- cubic HfAuZn2 in Fm-3m: HSEsol+SOC density of states within about 0.2 eV of the Fermi energy 0.455 states/eV per atom, mean Fermi velocity ⟨vF⟩ 5.196 10⁵ m/s